## Si(100)-(2×1) with the dangling bond of every dimer atom saturated by one Cl, C atom (in C3H6O2; bonded to 2 H and 2 C) of reacted EtCOOH (inserted into a surface Si-Si bond), coverage 0.85 per nm²
HSE06 ΔSCF on r2SCAN+rVV10 geometries results
remark: other products may be lower
EB(C 1s) (adsorbate-free surface E_vac = 0, calibrated to one experimental line): 290.24 eV

## bare monoclinic HfO2(-111), C atom (bonded to 2 H and C, and to Hf of the surface; one of 2 alike) of intact adsorbed C2H4, coverage 0.76 per nm²
r2SCAN ΔSCF on r2SCAN+rVV10 geometries results
remark: not checked against measurements
C 1s binding energy shift relative to C bonded to 2 H and C in gas-phase C₂H₄: -0.72 eV
initial-state contribution to the C 1s core-level shift relative to C bonded to 2 H and C in gas-phase C₂H₄: 0.88 eV
C 1s BE shift due to final-state effects (ref. C bound to 2 H and C in C₂H₄ vapour): -1.60 eV

## N on O's site in amorphous Ga-Zn oxide (Ga:Zn = 1:2), charge 0, with N bonded to Zn at 1.95 Å, Zn at 1.98 Å, Zn at 2.02 Å, Zn at 2.05 Å
r2SCAN results
remark: a learned potential made the glass
net charge on that N (Bader partitioning): -1.16 e

## CH3 adsorbed on Al/Ni-terminated NiAl(110) precovered with 8.5 CH3 per nm², 0.94 nm² cell
rev-vdW-DF2 results
shortest C–Al bond length between adsorbate and surface: 2.04 angstrom
max. C-H bond length (adsorbate): 1.10 angstrom

## reaction Ru(acac)2(CO)2* + O* → Ru(acac)2(CO)* + CO2* on Ru(10-15), acac: acetylacetonate
harmonic transition-state theory on RPBE//rev-vdW-DF2 results
remark: only an estimate, as no saddle converged
log10 of the forward reaction rate per site in s⁻¹ at unit coverages and 200 °C: -3.2
log10 of the forward reaction rate per site in s⁻¹ at unit coverages and 300 °C: -0.1
log10 of the forward reaction rate per site in s⁻¹ at unit coverages and 400 °C: 2.1
log10 kb (s⁻¹ per site, unit coverages) at 300 °C: -12.6

## a free-standing (001) film of 6 cation layers cut from polar orthorhombic (Pca21) Hf0.5Zr0.5O2, polar axis c, Hf and Zr in alternate planes, 1×2 cell, with 2 × (OH⁻ added on the positive face and H⁺ added on the negative face), doped with 1 Si for Hf per 53 Å² cell, dopants in the middle layers
one-shot HSE06 on r2SCAN+rVV10 orbitals and geometries results
remark: not checked against measurements; the doped film is only metastable; sensitive to the arrangement of H; the k-mesh can miss a band edge
surface ionization energy at the positive end of the polarization: 7.77 eV
E_vac − E_VBM at the negative polar surface: 5.70 eV
depth of the conduction band minimum below the vacuum level of the positive polar face: 3.45 eV
depth of the conduction band minimum below the vacuum level of the negative polar face: 1.38 eV
theoretical energy band gap (counting any surface states): 4.32 eV

## amorphous In-Ga-Zn-O (In:Ga:Zn = 10:1:1), Ga atom (bonded to 6 O at 1.97 to 2.05 Å), defect-free, quenched sample 3
HSE06 on r2SCAN geometries results
remark: such values missed their lab check; a learned potential made the glass
NQCC C_Q for Ga-71: -11.6 MHz

## amorphous In-Ga-Zn-O (In:Ga:Zn = 1:1:4), O atom (neighbours Ga at 1.89 Å (which has 4 O), Zn at 1.91 Å (4 O), In at 2.13 Å (5 O); 2.3 Å from the defect) at an O vacancy (charge +2; the missing O was bonded to 1 In, 1 Ga and 1 Zn; nearest metals In at 2.3 Å, Zn at 2.5 Å, Ga at 2.7 Å, In at 3.4 Å and In at 3.5 Å)
r2SCAN results
remark: not checked against measurements; a learned potential made the glass; without the cell's charged background, about 0.2 eV higher per unit of positive charge; with the core hole its sign may differ
ΔEB(O 1s, initial state) with respect to the pristine-film O average: 0.11 eV
initial-state chemical shift of the O 1s XPS binding energy from the same atom's defect-free value: 0.77 eV

## one Pd adatom on unsupported graphene with one missing C atom, under 6% biaxial tension
RPBE on r2SCAN+rVV10 geometries results
remark: the same calculation in r2SCAN+rVV10 missed its lab check
E_ads at the most favorable site, referenced to the isolated atom, positive for binding: 5.66 eV
transition-state energy relative to the isolated atom, for passage through the sheet: -4.29 eV
relative energy of the deepest site (zero: adatom on pristine sheet): -4.63 eV
ΔETS for passing through the sheet (ref. adatom on pristine sheet): -3.26 eV

## LaOs4B4 in P42/n, r2SCAN structure
r2SCAN + spin-orbit coupling results
ρλ along the a axis at constant λ: 30.0 ×10⁻¹⁶ Ω m²
ρ₀λ product along c (constant mean free path approximation): 17.7 ×10⁻¹⁶ Ω m²
resistivity scaling figure of merit ρλ (constant-λ approximation, from orientation-averaged σ): 24.4 ×10⁻¹⁶ Ω m²

## non-crystalline Si₃N₄ with 4.3 NH₂ and 4.3 NH groups per square nanometre and MoOF₃ grafted onto N by reaction of MoOF₄ with a surface N-H group (HF released), H2 adsorbed, 1.16 nm² cell, gas at 10 Pa
transition-state theory on rev-vdW-DF2//r2SCAN+rVV10 results
remark: not checked against measurements; one patch of a glass that a learned potential made; the slab has a lower form
log10 θ_mol,eq (fractional, non-reactive) at 250 °C: -7.9

## gas-phase dissociative ionization e⁻ + LaCl2(NEtMe) → LaCl(NEtMe)⁺ + Cl + 2 e⁻
B2GP-PLYP-D3(BJ)//ωB97X-D3(BJ) results
remark: not checked against measurements
thermochemical threshold Eth(0 K): 10.47 eV